Simulation summary

- BaSn4Ta4O15 (No. 8), gap: G0W0, wavelength: 285, thickness: 500: G₀W₀@r2SCAN computed G0W0 band gap to which the spectrum is shifted 3.81 eV, computed G₀W₀ quasiparticle band gap 3.81 eV
- CaAs2O6 (P-31m): G₀W₀@r2SCAN computed G0W0 band gap to which the spectrum is shifted 6.66 eV, computed G₀W₀ quasiparticle band gap 6.66 eV